| formula | method | remark | adsorption energy from the free atom, once it has entered or rearranged the surface [eV] |
|---|---|---|---|
| Ti_1 on monolayer WS2 | r2SCAN+rVV10 | this method missed its lab check on metal adatoms; the program warned about an electronic state; one such structure, met by chance | -2.673 |
| a single Sn adatom at a B step (with a triangular microfacet) of Ag(111) | r2SCAN+rVV10 | this method missed its lab check on metal adatoms; one such structure, met by chance | -3.998 |